Simulation summary

| Formula | Space group | System | Theory | Result |
|---|---|---|---|---|
| BaCaCo2O8 | C2 | - | DFT-r2SCAN | mean Co-site bond distance (CN = 6) 1.865 Å |
| C8H2Cl4O4 | C2/m, #12 | 1.5 GPa | GW (G₀W₀@PBEsol) | calculated min. direct gap 5.622 eV |